Formula; Space group; System; Method; Calculated energy band gap [eV]; experiment
AgMn3Ca2Ge4; C222, no. 21; -; HSE06; 0.00; -
silver aluminium selenide; P63/mmc, no. 194; -; DSH; 2.06; AgAlSe2 (chalcopyrite, I-42d): band gap 2.55 eV
Sn3Ga3Sr2BaH3; R3, no. 146; -; HSE06; 0.90; -
InGa2AlSb4; I-4; -; HSE06; 0.97; -
ZnIn2GeN4; Pm, no. 6; -; LDA; 0.00; -
stannic oxide; I-4, no. 82; -; GW (G0W0@r2SCAN); 4.82; SnO2 (rutile, P42/mnm): band gap 3.7 eV (0 K)
AgKTe; P4/nmm, no. 129; -; LDA; 0.82; -
Sn4Ga3InPd4; P-43m, no. 215; -; HSE06; 0.00; -
CdHgZn2Se4; Cm; +1% uniaxial strain along [100]; MS2; 0.59; -
Ga2Zn2Y; I4/mmm, no. 139; at 1.5 GPa; HSE06; 0.00; -
RuMo2; I4/mmm, no. 139; -; WC+SOC; 0.00; -
Na2HgBrCl3; Amm2; -; HSE06; 3.12; -
TlScK2I6; R3, no. 146; -; MVS; 2.50; -
PNbO4; I41/a, no. 88; -; PBEsol; 0.00; -
Zn2Pt2LaCa; P-3m1, no. 164; -; PBEsol; 0.00; -
MgTiN2; I41/amd; on the lattice of MgTaN2; HSE06; 0.85; -